{"formula": "ordered GaP0.5Sb0.25As0.25", "sg": "Cm", "xc": "DFT-PBEsol", "shortest P nearest-neighbour distance [Å]": 2.342, "longest P–neighbour distance in the first coordination sphere [Å]": 2.429}
{"formula": "Al2GaP3", "sg": "Cc", "xc": "DFT-PBEsol", "shortest P nearest-neighbour distance [Å]": 2.358, "longest P–neighbour distance in the first coordination sphere [Å]": 2.368}
{"formula": "ordered GaP0.4As0.6", "sg": "Cm", "xc": "DFT-PBEsol", "shortest P nearest-neighbour distance [Å]": 2.357, "longest P–neighbour distance in the first coordination sphere [Å]": 2.378}
{"formula": "ordered In0.25Ga0.25Al0.5P", "sg": "Pm", "xc": "DFT-r2SCAN", "shortest P nearest-neighbour distance [Å]": 2.352, "longest P–neighbour distance in the first coordination sphere [Å]": 2.552}
{"formula": "BaPSe3", "sg": "P2_1/c", "xc": "DFT-PBE", "shortest P nearest-neighbour distance [Å]": 2.202, "longest P–neighbour distance in the first coordination sphere [Å]": 2.273}
{"formula": "MnCrP2S6", "sg": "C2", "xc": "rev-vdW-DF2", "shortest P nearest-neighbour distance [Å]": 2.069, "longest P–neighbour distance in the first coordination sphere [Å]": 2.201}
{"formula": "γ-Zn3P2O8", "sg": "P21/c", "xc": "DFT-PBEsol", "shortest P nearest-neighbour distance [Å]": 1.544, "longest P–neighbour distance in the first coordination sphere [Å]": 1.572}
{"formula": "In4GaAlP6", "sg": "Cm", "xc": "DFT-PBEsol", "shortest P nearest-neighbour distance [Å]": 2.391, "longest P–neighbour distance in the first coordination sphere [Å]": 2.533}
{"formula": "InGa5P3As3", "sg": "Cm", "xc": "DFT-PBEsol", "shortest P nearest-neighbour distance [Å]": 2.349, "longest P–neighbour distance in the first coordination sphere [Å]": 2.525}
{"formula": "Zr4Al2SbP", "sg": "Pm", "xc": "DFT-PBEsol", "shortest P nearest-neighbour distance [Å]": 2.510, "longest P–neighbour distance in the first coordination sphere [Å]": 2.954}
{"formula": "ordered NbAs0.5P0.5", "sg": "Pc", "xc": "DFT-PBEsol", "shortest P nearest-neighbour distance [Å]": 2.536, "longest P–neighbour distance in the first coordination sphere [Å]": 2.584}
{"formula": "paraelectric CsH2PO4", "xc": "DFT-r2SCAN", "shortest P nearest-neighbour distance [Å]": 1.503, "longest P–neighbour distance in the first coordination sphere [Å]": 1.581}
{"formula": "ordered GaP0.75As0.25", "sg": "Cm", "xc": "DFT-PBE", "shortest P nearest-neighbour distance [Å]": 2.372, "longest P–neighbour distance in the first coordination sphere [Å]": 2.405}
{"formula": "InGaAlP3", "sg": "Cm", "xc": "DFT-PBE", "shortest P nearest-neighbour distance [Å]": 2.376, "longest P–neighbour distance in the first coordination sphere [Å]": 2.577}
{"formula": "GaPN2O", "sg": "Cm", "xc": "DFT-PBEsol", "shortest P nearest-neighbour distance [Å]": 1.567, "longest P–neighbour distance in the first coordination sphere [Å]": 1.670}
{"formula": "ordered InP0.875As0.125", "sg": "Cm", "xc": "DFT-r2SCAN", "shortest P nearest-neighbour distance [Å]": 2.550, "longest P–neighbour distance in the first coordination sphere [Å]": 2.567}
{"formula": "Al2GaN2P", "sg": "P2_1", "xc": "DFT-PBE", "shortest P nearest-neighbour distance [Å]": 2.333, "longest P–neighbour distance in the first coordination sphere [Å]": 2.363}
{"formula": "GaB4P5", "sg": "Cm", "xc": "DFT-PBEsol", "shortest P nearest-neighbour distance [Å]": 1.951, "longest P–neighbour distance in the first coordination sphere [Å]": 2.012}
{"formula": "Ga3P2N", "sg": "Cc", "xc": "DFT-PBE", "shortest P nearest-neighbour distance [Å]": 2.343, "longest P–neighbour distance in the first coordination sphere [Å]": 2.411}
{"formula": "In6P4SbAs", "sg": "C2", "xc": "DFT-PBE", "shortest P nearest-neighbour distance [Å]": 2.588, "longest P–neighbour distance in the first coordination sphere [Å]": 2.619}
{"formula": "CaMn2PAs", "sg": "P3m1", "case": "at 8 GPa", "xc": "DFT-PBE", "remark": "doubtful", "shortest P nearest-neighbour distance [Å]": 2.245}
{"formula": "ordered NbAs0.125P0.875", "sg": "C2", "xc": "DFT-PBE", "shortest P nearest-neighbour distance [Å]": 2.522, "longest P–neighbour distance in the first coordination sphere [Å]": 2.576}
{"formula": "B4N3P", "sg": "Cm", "xc": "DFT-PBEsol", "shortest P nearest-neighbour distance [Å]": 1.798, "longest P–neighbour distance in the first coordination sphere [Å]": 1.858}
{"formula": "TaWMoP3", "sg": "Cm", "xc": "DFT-PBE", "shortest P nearest-neighbour distance [Å]": 2.462, "longest P–neighbour distance in the first coordination sphere [Å]": 2.513}
{"formula": "monoclinic NiP2", "xc": "DFT-PBEsol", "shortest P nearest-neighbour distance [Å]": 2.179, "longest P–neighbour distance in the first coordination sphere [Å]": 2.226}